Simulation summary

PBEsol ΔSCF on r2SCAN+rVV10 geometries gives an O atom (in H5O3Si2; bonded to 2 O) of the adsorbed product of the step O-SiH2(SiH3)* + O3 → O-SiH(SiH3)(OOOH)* (earlier: Si3H8 binds at O-H and loses SiH3 as SiH4) on α-cristobalite SiO2 (101) with silanol number αOH = 4.9 nm⁻² (single silanols) (coverage 0.61 × 10¹⁴ cm⁻²) (remark: not checked against measurements; the product may have lower forms; less sure, as electrons probably drifted into a level that the hole pulls down) a core-level O 1s binding-energy shift (relative to O bonded to 2 O in gaseous O3) of -6.84 eV. PBEsol ΔSCF on HSE06 geometries predicts that an O atom (bonded to 1 P at 1.64 Å and 1 Ge at 1.75 Å with an angle of 120°; bonded to the added P; 5.2 Å into the amorphous GeO2 from the interface) at a Ge dangling bond (backed by three O) with P in place of the Ge (charge 0; 5.1 Å into the amorphous GeO2 from the interface) in a stack of nitrogen-containing GeO2 on the (001) surface of germanium (remark: atoms' shifts narrowly missed their lab check; one small model of the interface) has a core-level O 1s binding-energy shift (relative to the mean line inside the amorphous GeO2 without the defect) of 0.06 eV, an initial-state part of the O 1s shift (relative to the mean line inside the amorphous GeO2 without the defect) of -0.01 eV and a final-state (screening) part of the O 1s shift (relative to the mean line inside the amorphous GeO2 without the defect) of 0.07 eV. r2SCAN ΔSCF gives an O atom (neighbours Zn at 1.95 Å (which has 4 O), In at 2.12 Å (6 O), In at 2.14 Å (5 O), In at 2.29 Å (6 O)) in a-InGaZnO (In:Ga:Zn = 1:1:2) (quenched, defect-free, sample ID 7) (remark: not checked against measurements; a learned potential made the glass) a core-level O 1s binding-energy shift (relative to its element's mean in the defect-free film) of -0.27 eV. r2SCAN ΔSCF on r2SCAN+rVV10 geometries gives an O atom (in O3Ru; bonded to Ru, and to Si of the surface) of reacted RuO4 (split into O2Ru (on Ge and Si), O (on Ge and Si) and O (on Si)) on Si0.5Ge0.5(100)-(2×1):Cl with one Cl per dimer atom (coverage 0.82 × 10¹⁴ cm⁻²) (remark: not checked against measurements; one random arrangement of the alloy; other products may be lower) a core-level O 1s binding-energy shift (relative to O bonded to Ru in gaseous RuO4) of -3.13 eV, an initial-state part of the O 1s shift (relative to O bonded to Ru in gaseous RuO4) of -1.50 eV and a final-state (screening) part of the O 1s shift (relative to O bonded to Ru in gaseous RuO4) of -1.63 eV. LAK ΔSCF on r2SCAN geometries predicts that an O atom (neighbours Zn at 1.84 Å (which has 4 O), Ga at 1.87 Å (4 O), In at 2.16 Å (6 O); 2.16 Å from the defect) at an O vacancy (charge +2; the missing O was bonded to 1 In, 1 Ga and 1 Zn; nearest metals In at 2.1 Å, Ga at 2.1 Å, Zn at 2.4 Å, In at 3.2 Å and Ga at 3.3 Å) in a-InGaZnO (In:Ga:Zn = 3:1:1) (remark: not checked against measurements; a learned potential made the glass; without the cell's charged background, about 0.2 eV higher per unit of positive charge) has a core-level O 1s binding-energy shift (relative to its element's mean in the defect-free film) of 0.31 eV. LAK ΔSCF on r2SCAN geometries predicts that an O atom (neighbours Ga at 1.84 Å (which has 4 O), Ga at 1.96 Å (4 O), Ga at 2.08 Å (6 O); 2.44 Å from the defect) at interstitial H (charge -1; as H on metal; nearest metals Ga at 1.6 Å, Ga at 1.9 Å, Ga at 2.9 Å, Ga at 3.0 Å and Ga at 3.4 Å) in amorphous form of Ga2O3 (remark: not checked against measurements; a learned potential made the glass; usually not the lowest form at this charge; includes a lasting rearrangement of the glass; without the cell's charged background, about 0.2 eV higher per unit of positive charge) has a core-level O 1s binding-energy shift (relative to its element's mean in the defect-free film) of -0.87 eV. HSE06 ΔSCF predicts that an O atom (bonded to 3 Al at 1.81 to 1.88 Å; 5.4 Å from the defect's centre; 3.2 Å into the amorphous Al2O3 from the interface at the Ga face (0001) of GaN) at an O vacancy (charge 0; 1.1 Å into the amorphous Al2O3 from the interface at the Ga face (0001) of GaN) in a stack of Al2O3/GaN(0001) (remark: atoms' shifts narrowly missed their lab check; one small model of the interface; the glass has partly ordered; not converged with the cell's size) has a core-level O 1s binding-energy shift (relative to the same atom without the defect) of -0.14 eV. HSE06 ΔSCF on r2SCAN+rVV10 geometries gives a surface O atom (bonded to H and 2 Al, and to Zr of the adsorbate; level with the adsorbate-free surface's top heavy atom) beside the adsorbed product of the step O-H* + O-ZrCl3* → (O)2ZrCl2* + HCl (earlier: ZrCl4 binds at O-H and loses Cl as HCl) on hydroxylated α-Al2O3(0001) slab carrying 15.3 bridging OH groups per square nanometer of surface (coverage 0.73 × 10¹⁴ cm⁻²) (remark: its lab check passed, but had no case like this; the product may have lower forms) a core-level O 1s binding-energy shift (relative to the substrate's own line) of 2.17 eV. PBEsol ΔSCF on r2SCAN geometries gives an O atom (bonded to 2 W at 2.08 to 2.23 Å, 1 Hf at 2.17 Å and 1 La at 2.79 Å; bonded to the added La; 1.7 Å into the monoclinic HfO2(010) from the electrode's outer plane) at La on Hf's site (2.7 Å into the monoclinic HfO2(010) from the electrode's outer plane) in a stack of (010)-oriented monoclinic HfO2 between (110)-oriented tungsten electrodes with an additional 5.6 oxygen atoms per square nanometre (remark: atoms' shifts narrowly missed their lab check; one small model of the interface; includes a wider rearrangement of the stack; atoms move off their sites) a core-level O 1s binding-energy shift (relative to the same atom without the defect) of -0.60 eV, an initial-state part of the O 1s shift (relative to the same atom without the defect) of -0.63 eV and a final-state (screening) part of the O 1s shift (relative to the same atom without the defect) of 0.03 eV. r2SCAN ΔSCF gives a substitutional carbon impurity at the arsenic site neighboring a substitutional oxygen impurity at the arsenic site (C_As–O_As) in cubic AlAs (charge 0, atom: O with 3 Al at 1.92 to 1.93 Å, part of the defect) (remark: such values missed their lab check; one k-point can split like atoms by about 0.3 eV) a core-level O 1s binding-energy shift (relative to O on As's site at charge +1) of -0.28 eV, an initial-state part of the O 1s shift (relative to O on As's site at charge +1) of -0.32 eV and a final-state (screening) part of the O 1s shift (relative to O on As's site at charge +1) of 0.04 eV. PBEsol ΔSCF on r2SCAN+rVV10 geometries gives an O atom (bonded to 2 H, and to Ge of the surface) of intact adsorbed H2O on bare Ge(100) slab with p(2×2) dimer buckling (coverage 0.78 × 10¹⁴ cm⁻²) (remark: not checked against measurements) a core-level O 1s binding-energy shift (relative to O bonded to 2 H in gaseous H2O) of -0.99 eV. PBEsol ΔSCF on r2SCAN geometries gives an added O atom (bonded to 2 Hf at 2.10 to 2.29 Å and 3 Mo at 2.19 to 2.27 Å; 1.5 Å outside the electrode's outer plane) at interstitial O (1.5 Å outside the electrode's outer plane) in a stack of Mo(110)-electrode/monoclinic HfO2(010)/Mo(110)-electrode structure (remark: atoms' shifts narrowly missed their lab check; one small model of the interface; the shift's zero is unsure by a few tenths of an eV) a core-level O 1s binding-energy shift (relative to the mean line 3 to 5.5 Å from the metal in the monoclinic HfO2(010) without the defect) of 0.37 eV, an initial-state part of the O 1s shift (relative to the mean line 3 to 5.5 Å from the metal in the monoclinic HfO2(010) without the defect) of 0.99 eV and a final-state (screening) part of the O 1s shift (relative to the mean line 3 to 5.5 Å from the metal in the monoclinic HfO2(010) without the defect) of -0.62 eV. HSE06 ΔSCF gives an O atom (bonded to 3 Hf at 1.99 to 2.24 Å; 3.6 Å from the defect's centre; 3.1 Å into the amorphous HfO2 from the interface) at interstitial O (charge +2; 5.4 Å into the amorphous HfO2 from the interface) in a stack of amorphous HfO2 on amorphous SiO2 (remark: atoms' shifts narrowly missed their lab check; one small model of the interface; includes a wider rearrangement of the stack) a core-level O 1s binding-energy shift (relative to the mean line inside the amorphous HfO2 without the defect) of -0.34 eV. r2SCAN ΔSCF on r2SCAN+rVV10 geometries gives an O atom (in C9H21O3Ti; bonded to C and Ti) of the adsorbed product of the step O-H* + Ti(OiPr)4 → O-Ti(OiPr)3* + iPrOH on hydroxylated bixbyite In2O3(111) surface with 3.4 bridging OH groups per nm² (coverage 0.56 × 10¹⁴ cm⁻²) (remark: not checked against measurements; the product may have lower forms) a core-level O 1s binding-energy shift (relative to O bonded to C and Ti in gaseous Ti(OiPr)4) of -0.22 eV, an initial-state part of the O 1s shift (relative to O bonded to C and Ti in gaseous Ti(OiPr)4) of 0.58 eV and a final-state (screening) part of the O 1s shift (relative to O bonded to C and Ti in gaseous Ti(OiPr)4) of -0.80 eV. LAK ΔSCF on r2SCAN geometries predicts that an O atom (of a hydroxyl; neighbours Zn at 2.02 Å (which has 4 O), Zn at 2.10 Å (4 O), Zn at 2.10 Å (4 O); H at 0.968 Å; 0.97 Å from the defect) at an O vacancy holding two H (charge +2; as one H on metal and a hydroxyl; the missing O was bonded to 1 Ga and 3 Zn; nearest metals Ga at 1.8 Å, Zn at 1.9 Å, Zn at 2.5 Å, Ga at 3.2 Å and Zn at 3.2 Å) in amorphous Ga-Zn-O with Ga:Zn = 1:5 (remark: a learned potential made the glass; without the cell's charged background, about 0.2 eV higher per unit of positive charge) has a core-level O 1s binding-energy shift (relative to its element's mean in the defect-free film) of 2.27 eV. HSE06 ΔSCF on r2SCAN geometries gives Ga on Ti's site next to Ga on Ti's site in rutile TiO2 [P42/mnm] (charge -2, atom: O with 1 Ti at 1.85 Å and 2 Ga at 1.95 Å, 2.0 Å from the defect) (remark: such values missed their lab check) a core-level O 1s binding-energy shift (relative to the perfect crystal) of -0.07 eV.